## RaSrS2 (R-3m)
GGA-PBEsol results
volume: 30.5 Å³/atom

## Al$_{2}$S$_{2}$Te (I4$_{1}$md)
LDA results
mean electronic relative permittivity: 6.178
long-wavelength refractive index (mean over directions): 2.486
birefringence (extraordinary less ordinary index): -0.054